F on the B site (F_B) in AlB2-type HfB2 (P6/mmm, No. 191) (site fraction 1/16) was studied in DFT-r2SCAN, where its ΔE_sub equals 3.24 eV.
As substituting for Ge (site 1 of 8) in SnGe8Si3 (P3m1) (1 in 32) was studied in OFR2 (remark: doubtful: it includes the strain energy of another functional's geometry), where its ΔE_sub equals 0.42 eV.
W on the Sn site (W_Sn) in cubic Ta3Sn (Pm-3n, No. 223) (site fraction 1/8) was studied in DFT-HSE06, where its ΔE_sub equals -0.02 eV.
Within DFT-r2SCAN, S on the Br site (S_Br) (4-fold site) in orthorhombic CsAg2Br3 (Cmcm, No. 63) (site fraction 1/12) is found to have a ΔE_sub of 1.72 eV.
Within DFT-r2SCAN, Pt on the Ir site (Pt_Ir) in monoclinic Ca2La2Ir (P2/m, No. 10) (site fraction 1/6) is found to have a ΔE_sub of -0.59 eV.
Within PET-OMat-S (machine-learned potential), a Rb dopant on a K site in KIO$_{3}$ (potassium iodate) (R3c, No. 161) (1 in 6) is found to have a ΔE_sub of 0.02 eV.
Within SevenNet-l3i5 (machine-learned potential), S on the O site (S_O) (next to 1 Mg and 3 Ti) in karrooite (MgTi2O5) (site fraction 1/30) is found to have a ΔE_sub of 4.44 eV.
Bi on the Si site (Bi_Si) in monoclinic Sr3Pd7Si2 (C2/m, No. 12) (site fraction 1/6) was studied in BEEF-vdW (remark: doubtful: it includes the strain energy of another functional's geometry), where its ΔE_sub equals 1.84 eV.
Within DFT-PBEsol, Nb on the Ge site (Nb_Ge) (6-fold site) in titanite-type CaGe2O5 (C2/c, No. 15) (site fraction 1/8) is found to have a ΔE_sub of -2.16 eV.
Within MACE-MPA-0 (machine-learned potential), Al on the Ge site (Al_Ge) in tetragonal TiRh4Zn2Ge (P4/mmm, No. 123) (site fraction 1/4) is found to have a ΔE_sub of -1.25 eV.
Within PET-OMat-S (machine-learned potential), Sn substituting for As in ScAsS3 (Pnma) (1 in 8) (remark: doubtful: it includes the strain energy of another functional's geometry) is found to have a ΔE_sub of -0.34 eV.
Within DFT-PBEsol, S on the As site (S_As) (next to 2 B) in orthorhombic In2GaBAs4 (Pmm2, No. 25) (site fraction 1/16) is found to have a ΔE_sub of -0.74 eV.